Formula & Space group & Method & Remark & Result \\
\hline
OPrSbZn & P4/nmm & HSE06 & 4f levels left out & theoretical least direct gap 0.78 eV \\
SbSnTe3 & R-3 & HSE06 & - & theoretical least direct gap 0.29 eV; theoretical band gap with spin-orbit coupling 0.11 eV \\